MgGe(BO3)2 (R-3)
functional: AFQMC on cohesion (with the RPA's size correction)
atomisation energy per atom calculated with AFQMC: 5.96 eV per atom
relative correlation contribution to the cohesive energy: 31 %

Be2SiON2 (Cmc21)
functional: AFQMC on cohesion (with the RPA's size correction)
atomisation energy per atom calculated with AFQMC: 5.98 eV per atom
relative correlation contribution to the cohesive energy: 30 %

BaCa2(AsO4)2 (R-3)
functional: AFQMC on cohesion (with the RPA's size correction)
atomisation energy per atom calculated with AFQMC: 5.13 eV per atom
relative correlation contribution to the cohesive energy: 41 %

BeCN2 (Pnma)
functional: AFQMC on cohesion (with the RPA's size correction)
atomisation energy per atom calculated with AFQMC: 5.69 eV per atom
relative correlation contribution to the cohesive energy: 36 %

ScBN2 (I-42d)
functional: AFQMC on cohesion (with the RPA's size correction)
atomisation energy per atom calculated with AFQMC: 6.12 eV per atom
relative correlation contribution to the cohesive energy: 38 %

Ge2TeO6 (P-31m)
functional: AFQMC on cohesion (with the RPA's size correction)
atomisation energy per atom calculated with AFQMC: 4.45 eV per atom
relative correlation contribution to the cohesive energy: 55 %

LiSi2N3 (Cmc21)
functional: AFQMC on cohesion (with the RPA's size correction)
atomisation energy per atom calculated with AFQMC: 5.62 eV per atom
relative correlation contribution to the cohesive energy: 36 %

Be2SeS (I-42d)
functional: AFQMC on cohesion (with the RPA's size correction)
atomisation energy per atom calculated with AFQMC: 4.32 eV per atom
relative correlation contribution to the cohesive energy: 28 %

NaLiS (P4/nmm)
functional: AFQMC on cohesion (with the RPA's size correction)
atomisation energy per atom calculated with AFQMC: 3.34 eV per atom
relative correlation contribution to the cohesive energy: 31 %

MgBe2P2 (P-3m1)
functional: AFQMC on cohesion (with the RPA's size correction)
atomisation energy per atom calculated with AFQMC: 3.74 eV per atom
relative correlation contribution to the cohesive energy: 38 %

LiAl(SeO4)2 (P-4)
functional: AFQMC on cohesion (with the RPA's size correction)
atomisation energy per atom calculated with AFQMC: 4.16 eV per atom
relative correlation contribution to the cohesive energy: 50 %

LiAsN2 (I-42d)
functional: AFQMC on cohesion (with the RPA's size correction)
atomisation energy per atom calculated with AFQMC: 3.86 eV per atom
relative correlation contribution to the cohesive energy: 57 %

K2ZnSi (Cmcm)
functional: AFQMC on cohesion (with the RPA's size correction)
atomisation energy per atom calculated with AFQMC: 1.99 eV per atom
relative correlation contribution to the cohesive energy: 54 %

CuAu-ordered CuGaSe2
functional: AFQMC on cohesion (with the RPA's size correction)
atomisation energy per atom calculated with AFQMC: 3.54 eV per atom
relative correlation contribution to the cohesive energy: 47 %
experimental value: CuGaSe2 (I-42d): cohesive energy 3.456 eV per atom (mass spectrometry)

Au3AlO4 (Cmmm)
functional: AFQMC on cohesion (with the RPA's size correction)
atomisation energy per atom calculated with AFQMC: 4.10 eV per atom
relative correlation contribution to the cohesive energy: 56 %

Cs8TeSe3 (I4/mmm)
functional: AFQMC on cohesion (with the RPA's size correction)
atomisation energy per atom calculated with AFQMC: 2.59 eV per atom
relative correlation contribution to the cohesive energy: 38 %

LiZrON (Cmcm)
functional: AFQMC on cohesion (with the RPA's size correction)
atomisation energy per atom calculated with AFQMC: 6.19 eV per atom
relative correlation contribution to the cohesive energy: 36 %

InAl3P4 (P-43m)
functional: AFQMC on cohesion (with the RPA's size correction)
atomisation energy per atom calculated with AFQMC: 4.06 eV per atom
relative correlation contribution to the cohesive energy: 40 %

CaMgBe4P4 (P-3m1)
functional: AFQMC on cohesion (with the RPA's size correction)
atomisation energy per atom calculated with AFQMC: 3.90 eV per atom
relative correlation contribution to the cohesive energy: 37 %

Be3AlN3 (P63/mmc)
functional: AFQMC on cohesion (with the RPA's size correction)
atomisation energy per atom calculated with AFQMC: 5.38 eV per atom
relative correlation contribution to the cohesive energy: 32 %

GeSi (R-3m)
functional: AFQMC on cohesion (with the RPA's size correction)
atomisation energy per atom calculated with AFQMC: 4.39 eV per atom
relative correlation contribution to the cohesive energy: 42 %

PbZrO3 (R3c)
functional: AFQMC on cohesion (with the RPA's size correction)
atomisation energy per atom calculated with AFQMC: 6.29 eV per atom
relative correlation contribution to the cohesive energy: 39 %

MgZr3O4N2 (P1)
functional: AFQMC on cohesion (with the RPA's size correction)
atomisation energy per atom calculated with AFQMC: 6.90 eV per atom
relative correlation contribution to the cohesive energy: 34 %

TeSeO4 (Cc)
functional: AFQMC on cohesion (with the RPA's size correction)
atomisation energy per atom calculated with AFQMC: 3.55 eV per atom
relative correlation contribution to the cohesive energy: 70 %

MgBe(SeO4)2 (P-4)
functional: AFQMC on cohesion (with the RPA's size correction)
atomisation energy per atom calculated with AFQMC: 4.19 eV per atom
relative correlation contribution to the cohesive energy: 48 %

MgAl2Se4 spinel
functional: AFQMC on cohesion (with the RPA's size correction)
atomisation energy per atom calculated with AFQMC: 3.92 eV per atom
relative correlation contribution to the cohesive energy: 38 %

zinc-blende InP (F-43m)
functional: AFQMC on cohesion (with the RPA's size correction)
atomisation energy per atom calculated with AFQMC: 3.38 eV per atom
relative correlation contribution to the cohesive energy: 48 %
experimental value: cohesive energy 155 kcal/mol (four-coordinate structure)

LiBe4N3 (P21)
functional: AFQMC on cohesion (with the RPA's size correction)
atomisation energy per atom calculated with AFQMC: 4.90 eV per atom
relative correlation contribution to the cohesive energy: 31 %

Ca3SbP (R3c)
functional: AFQMC on cohesion (with the RPA's size correction)
atomisation energy per atom calculated with AFQMC: 3.56 eV per atom
relative correlation contribution to the cohesive energy: 38 %

ZnGe2MoO8 (P2)
functional: AFQMC on cohesion (with the RPA's size correction)
atomisation energy per atom calculated with AFQMC: 4.95 eV per atom
relative correlation contribution to the cohesive energy: 51 %

CaPt3O6 (Cmmm)
functional: AFQMC on cohesion (with the RPA's size correction)
atomisation energy per atom calculated with AFQMC: 4.81 eV per atom
relative correlation contribution to the cohesive energy: 57 %

Be3Zn3P4 (Pm)
functional: AFQMC on cohesion (with the RPA's size correction)
atomisation energy per atom calculated with AFQMC: 3.13 eV per atom
relative correlation contribution to the cohesive energy: 45 %